First-principles data

We ran r2SCAN meta-GGA on Ta2PdSb3 (P-4m2, no. 115) and found that its density of states within about 0.2 eV of the Fermi level is 0.643 states/eV per atom, its shear modulus (Hill average) is 60.09 GPa, its Young's modulus (Hill average) is 157.8 GPa, its elastic constant C11 is 186.9 GPa, its elastic constant C12 is 121.8 GPa and its elastic constant C13 is 102.9 GPa.
We ran MN15-L on SrPdMnGe2 (I-4m2) and found that its density of states within about 0.2 eV of the Fermi level is 0.391 states/eV per atom, its spin polarisation near the Fermi level is 21.39 % and its largest spin moment on one atom is 4.176 μB.